a mean-field microkinetic model on rev-vdW-DF2 (worse than guessing on published processes) gives the thermal ALD cycle RuO<sub>4</sub> / purge / HCOOH / purge for Ru on Ru(10-15) (doses: 10 Pa for 2 s then 100 Pa for 10 s, with 5 s purges) (remark: this model missed its lab check; every site acts as a step edge in the model; no growth of Ru; that may be false, as this functional puts deposition too far uphill) a net Ru growth per cycle (100 °C) of 0.00 atoms/nm².